DFT results

Task: estimate the r²SCAN+rVV10//rev-vdW-DF2 result for the reaction CH3C(C)(CH3)NH2* → CH3C(C)CH3* + NH2* on Ru(0001) (remark: not checked against measurements).
Answer: ΔE_rxn (species adsorbed separately) -0.44 eV